Computed values

crystal & symmetry & system & functional & remark & ΔE$_{f}$ [eV per atom] \\
\hline
WNb$_{3}$Se$_{8}$ & P$\bar{6}$m2 & - & vdW-DF2 & - & -0.69 \\
AgZn$_{5}$ & P$\bar{6}$2m & - & DFT-PBEsol & - & -0.04 \\
Ti$_{2}$Te & C2/m & - & DFT-PBEsol & - & -0.54 \\
WSb$_{2}$ & Pnnm & - & DFT-PBEsol & - & 0.36 \\
Sc$_{2}$BiS & R$\bar{3}$m & - & DFT-r2SCAN & - & -1.42 \\
USiS & P4/nmm & - & MACE-MPA-0 (machine-learned potential) & - & -0.95 \\
BaAu$_{2}$SnSeO$_{3}$ & P1 & - & DFT-r2SCAN & doubtful: it includes the strain energy of another functional's geometry & -1.19 \\
VSe5 & Cmcm & spins ferromagnetic & r²SCAN+D3(BJ) & - & -0.41 \\
TaMoFe4 & P-3m1 & - & TM & doubtful: it includes the strain energy of another functional's geometry & -0.08 \\
HfZr$_{6}$In & Amm2 & - & DFT-r2SCAN & - & -0.11 \\
K$_{2}$Au$_{2}$TiTe$_{4}$ & C222 & - & DFT-r2SCAN & - & -0.73 \\
As$_{2}$STe$_{2}$ & R$\bar{3}$m & - & optB88-vdW & doubtful: it includes the strain energy of another functional's geometry & -0.07 \\
yttrium monocarbide & P6$_{3}$/mmc & - & RPA@r²SCAN & - & 0.14 \\
Pt2Ni3B2 & C2/m & - & r²SCAN+rVV10 & doubtful: it includes the strain energy of another functional's geometry & -0.25 \\
LiBa4TaNb2O12 & I4/mmm & - & DFT-PBEsol & - & -2.97 \\
Sc2OsPd & P4/mmm & - & OFR2 & - & -0.74 \\
Pd$_{4}$Ag$_{2}$Au & Immm & - & DFT-PBEsol & - & -0.04 \\
Bi4Se3Te3 & R3m & - & rev-vdW-DF2 & - & -0.32 \\
Sr$_{2}$AuSb & Fm$\bar{3}$m & - & RPA@r²SCAN & - & -1.02 \\
CoNi$_{5}$ & C2/m & - & r²SCAN-L & doubtful: it includes the strain energy of another functional's geometry & 0.01 \\
ordered NbSe$_{0.75}$S$_{1.25}$ & Cm & Cm-ordered, unlike-pair fraction 50% & DFT (LDA) & doubtful: it includes the strain energy of another functional's geometry & -1.03 \\
Sc3IrRhSn & I4/mmm & - & GAM & - & -0.69 \\
Li$_{2}$CuSbS$_{4}$ & Pc & - & PET-MAD-S 1.6 (machine-learned potential) & - & -0.78 \\
Sc$_{4}$TiSe$_{3}$ & Cmmm & - & DFT-HSE06 & not the ground state & -1.04 \\